Simulation summary

| formula | space group | case | method | remark | result |
|---|---|---|---|---|---|
| Pca2_1 HfO₂ (011) slab in vacuum (7 cation layers) | - | polar axis [001], no adsorbates | HSE06 on r2SCAN+rVV10 geometries | this method missed its lab check; it may have no barrier to the lower form; only metastable; the k-mesh can miss a band edge | ionisation potential from the bulk valence band maximum at the positively polarised face 6.03 eV; IE from the bulk valence band edge (P⁻ face) 8.23 eV |
| gaseous FeCpCl(CO)2⁻ | - | doublet, anion of: dicarbonylchloro(cyclopentadienyl)iron | ωB97X-D3(BJ) | - | ZPE correction 2.774 eV |
| Ru in place of one N atom 4.8 Å below the N-terminated ε-TaN(10-11) surface | - | Ru relaxes off the site | rev-vdW-DF2 | - | height h of Ru above the top atoms of the bare surface -4.32 Å; off-site displacement of Ru 0.84 Å; nearest-neighbor Ru–N distance 2.23 Å; nearest-neighbor Ru–Ta distance 2.24 Å; atoms-in-molecules (AIM) charge of ruthenium -1.04 e; maximum atomic displacement d_max in the host 0.51 Å |
| Zr-substituted anatase TiO₂ (1 Zr on Ti sites per 8 formula units) | - | (101) film at +2% biaxial strain, space group P1, the ideal anatase cell's axes, single domain at 0 K and fixed strain | r2SCAN+rVV10 with PBEsol's Born charges and ε∞ | this method missed its lab check; the cell is polar, so this may be a frozen ferroelectric's response; r2SCAN+rVV10 missed a lab check of how strain shifts anatase's soft mode | change in out-of-plane polarization from 0 to 1 MV/cm, for the softer sign of the field 4.76 μC/cm²; stored energy density at an out-of-plane field of 1 MV/cm in the softer direction 2.36 J/cm³ |
| splitting of a free C₅F₁₂ molecule into neutral CF₃CFCF₂CF₂CF₃ and F fragments | - | parent molecule: perfluoropentane | ωB97M-V//ωB97X-D3(BJ) | not checked against measurements | 0 K bond dissociation energy 4.91 eV |
| ligand substitution [Al(C₂H₃O₂)(H₂O)₅]²⁺ + C₂H₃O₂⁻ ⇄ [Al(C₂H₃O₂)₂(H₂O)₄]⁺ + H₂O in aqueous medium | - | ligand, in any protonation state: acetate | ωB97M-V/C-PCM//B3LYP-D4 with no outer waters | the same calculation in ωB97M-V/SMD missed its lab check | common logarithm of the equilibrium binding constant at 25 °C 18.0 |
| OH-terminated α-cristobalite SiO₂(101) with 4.9 single Si-OH groups per nm² | - | band of the Si-O stretch of OH bonded to Si (mixed with the motion of the slab's own bonds; bend of OH bonded to Si; the higher in wavenumber of 2 such; one mode per cell), 1.6 nm² per periodic cell | GGA-PBEsol | - | mean length of the bonds involved in the stretch 1.641 Å |
| diamond cubic Si | Fd-3m | Y on Si's site | HSE | - | dNN(Y–Si) at q = +1 2.70 Å; Y off-site displacement, q = +1 1.04 Å; dNN(Y–Si) at q = 0 2.70 Å; Y off-site displacement, q = 0 1.03 Å; dNN(Y–Si) at q = -1 2.72 Å; Y off-site displacement, q = -1 1.03 Å |
| third intermediate in the aqueous cleavage of the Si-N bond of Si(NH2)2(OH)-NHSiH3 (a cluster model of silicon nitride) by water (helped by ethylenediamine) | - | 3 further explicit waters, etchant at 1 mol/L, associative path; at this point: adduct | B3LYP-D4/C-PCM | - | interatomic distance r(Si-N) for the bond to the departing group 2.028 Å |
| cubic RuTi | Pm3̄m | Cu diffusion by exchange with a vacancy, on the Ru sublattice, in a pair with one Ru vacancy | PBEsol on r2SCAN geometries | not checked against measurements | solute–vacancy binding energy (positive = attractive) 0.04 eV |
| cubic IrAl | Pm3̄m | N atoms randomly occupying interstitial sites, 2.8 defects per 100 lattice sites, starting position selected by DFT screening | r2SCAN on PBEsol geometries | the interstitials may not be on their most stable site; many interstitials left their starting site | approx. Ir share of PDOS(EF) 98 %; approx. Al share of PDOS(EF) 1 %; approx. N share of PDOS(EF) 1 % |
| 4H-SiC (P63mc) with In on 6.25% of the C sites (3.0×10²¹ cm⁻³) | - | periodic array of neutral dopants, site beside 4 Si (hexagonal), at the undoped r2SCAN lattice, site symmetry 3m, no spin-orbit coupling | LAK on r2SCAN geometries | not checked against measurements; another form is close in energy, and other methods may prefer it | calculated mean energy of the lowest majority-spin impurity band in the gap (above the valence band edge) 0.40 eV; calculated bottom of the lowest majority-spin impurity band in the gap (above the valence band edge) -0.03 eV; calculated top of the lowest majority-spin impurity band in the gap (above the valence band edge) 0.75 eV; electron occupancy of the lowest spin-up (majority) impurity band in the gap 100 %; share on In of the lowest majority-spin impurity band in the gap 19 %; share on In's neighbors of the lowest majority-spin impurity band in the gap 28 % |